Simulation summary

r2SCAN-D4//ωB97X-D3(BJ) gives the gas-phase dissociative electron attachment e⁻ + AlF3(NCMe) → AlF2(NCMe)⁻ (as loosely held pieces) + F (NCMe: acetonitrile) (remark: not checked against measurements) a thermochemical threshold energy at 0 K of 5.53 eV.
B2GP-PLYP-D3(BJ)//ωB97X-D3(BJ) gives the formation of the SnH(NH₃)⁺/H⁻ ion pair in electron collisions with free SnH₂(NH₃) molecules (remark: not checked against measurements) a thermochemical threshold energy at 0 K of 8.21 eV.
r2SCAN+rVV10 with PBEsol's Born charges and ε∞ gives TiO₂ in the rutile structure with Al on 2 of the Ti sites and 1 O site left vacant in 16 formula units (lowest-energy configuration found, (101) film epitaxially strained to MoO₂, space group P1, ideal rutile axes, single domain at 0 K and constant strain) (remark: this method missed its lab check; the rutile cell can't hold a distortion that may lower it; for one orientation of the dopants; the cell is polar, so this may be a frozen ferroelectric's response; undoped rutile TiO2 comes out much too soft) a lowest principal static permittivity of 29.1, a middle principal static permittivity of 107 and a highest principal static permittivity of 237.
HSE06 predicts that chlorine interstitial defect in amorphous In-Ga-Zn oxide of metal composition In:Ga:Zn = 10:1:1 (at a site hosting a chloride anion at q = -1, Cl coordinated to Zn (2.37 Å) and In (2.72 Å), E_F = E_C, ½Cl₂ reference) (remark: a learned potential made the glass; not checked against measurements; one site in one model) has a formation energy (charge -1) of -1.21 eV.
r2SCAN on r2SCAN+rVV10 geometries gives an O atom (in Cl3GeH2HfO3; bonded to H and Ge; accepting an H bond from O, donating an H bond to O; one of 2 alike) of the adsorbed product of the step Ge-O-H* + HfCl4 → Ge-O-HfCl3* + HCl (earlier: GeCl4 binds at O-H and loses Cl as HCl, then H2O replaces the grafted group's Cl with OH, releasing HCl (three times)) on silanol-terminated SiO₂ (α-cristobalite, (101) face) with 4.9 single ≡Si–OH sites per nm² (adsorbed at an areal density of 0.61/nm²) (remark: the product may have lower forms) a Bader charge of O (ground state) of -1.31 e, a Bader charge of O (with the core hole, counting its charge) of -0.82 e, an adsorbate's gain of Bader electrons with the core hole (which overstates the charge transfer) of 0.18 and a range of the initial-state O 1s shifts over the like atoms (highest less lowest) of 0.10 eV.
PBEsol + Boltzmann transport predicts that fcc aluminum (111) surface with one adsorbed sulfur atom per cell (surface cell area 111 Å²) (remark: the same calculation in r2SCAN missed its lab check) has a diffuseness 1 - p of electron scattering (share of drift momentum lost, 0 if specular) of 0.615, an added resistivity times thickness per surface of a thick film of 5.49 μΩ cm nm, a diffuse-scattering cross-section per defect of 13.9 Å² and a rise in resistivity times thickness over the clean surface's, scaled to one defect per nm² of 1.24 μΩ cm nm.
r2SCAN+rVV10 predicts that a w-ZnO(0001) capacitor (Au(111) electrodes, shorted, V = 0) (8 cation layers, mismatch taken up by straining the fcc Au, abrupt interfaces, no domain walls, layers counted from the electrode the polarization points away from) (remark: not checked against measurements; an electrode reconstructed) has a mean cation Bader charge in cation plane 7 of 1.27 e and a mean cation Bader charge in cation plane 8 of 1.16 e.
ωB97M-V//ωB97X-D3(BJ) predicts that gaseous PtF5⁺ (triplet, cation of: platinum pentafluoride) (remark: the singlet is spin-contaminated, so the true gap is probably about twice this) has an electronic energy of the singlet relative to the triplet of 0.17 eV.
r2SCAN+rVV10//rev-vdW-DF2 predicts that the reaction HCOOH* → COOH* + H* on Ru(0001) precovered with 1.3 PhEt per nm² (1.59 nm² cell, PhEt: ethylbenzene) (remark: the same calculation in rev-vdW-DF2 missed its lab check on clean surfaces' barriers) has an activation barrier from the adsorbed reactant of 0.02 eV and a reverse activation barrier from the separately adsorbed products of 1.27 eV.
LDA predicts that Pca2₁ ZrO₂ ((101) film, equibiaxial strain 0%, single domain, long axis labelled 1, polarization axis labelled 3 with its sense taken from the fluorite parent) (remark: not checked against measurements) has an elastic constant C44 of 87 GPa, an elastic constant C55 of 94 GPa and an elastic constant C66 of 131 GPa.
rev-vdW-DF2//r2SCAN+rVV10 predicts that the reaction SiH2Cl2(g) → SiH2Cl* + Cl* (dissociative adsorption) at the two atoms of one dimer (bare Si and bare Si) on H-precovered Si₀.₅Ge₀.₅(001)-(2×1), reaction site excepted (2.46 nm² surface cell) (remark: r2SCAN+rVV10 missed its lab check on barriers; one random arrangement of the alloy) has an activation barrier (from the adsorbed state) of 0.14 eV, a transition-state energy (relative to the separated reactants) of -0.25 eV, a reverse barrier of 1.90 eV and an overall barrier (largest rise from any state to a later one) of 0.14 eV.
HSE06 gives H interstitial in amorphous In-Ga-O (In:Ga = 1:1) (averaged over 12 sites with In1Ga1 surroundings) (remark: a learned potential made the glass; probably too shallow; leaves out levels buried in the valence band) a filled Kohn-Sham level of H relative to the conduction band minimum (charge -1) of -2.15 eV.
r2SCAN+rVV10 gives the reaction SiCl2(g) + H* → SiHCl2* (insertion in a surface bond) at a surface Ge atom on hydrogen-covered germanium (110) surface (1.36 nm² surface cell) (remark: not checked against measurements) an activation barrier (from the adsorbed state) of 0.66 eV, a transition-state energy (relative to the separated reactants) of 0.02 eV and a reverse barrier of 2.12 eV.
ωB97M-V/SMD//B3LYP-D4 with no outer waters predicts that aqueous [Ru(N2H4)(H2O)5]³⁺ (octahedral, doublet, ligand bound by 1 amine N; ligand, in any protonation state: hydrazine) has a Wiberg bond order from Ru to the ligand's amine N of 0.49, a lowest Wiberg bond order from Ru to water of 0.28 and a highest Wiberg bond order from Ru to water of 0.43.
r2SCAN+rVV10 gives a full inhibitor layer of pyrrole (bound by pyrrole + OH* → C4H4N* + H2O) on a-HfO₂ slab with 6.7 surface OH per nm² (1.19 nm² periodic slab, molecular surface concentration 3.3 nm⁻²) (remark: one patch of a glass that a learned potential made; the full layer is unfavourable at 200 °C and 100 Pa) a diameter of the widest opening once the most weakly held molecule is removed of 4.8 Å, a fraction of the surface covered by the molecules' van der Waals spheres of 0.70, a diameter of the widest opening of 3.3 Å and a mean height of the molecules' top atoms above the surface of 2.9 Å.
ωB97M-V//ωB97X-D3(BJ) gives the gas-phase dissociation WCl2(NH2)⁺ → WCl2 + NH2⁺ (remark: not checked against measurements; a ground state's spin is unsure) a dissociation energy at 0 K of 7.69 eV.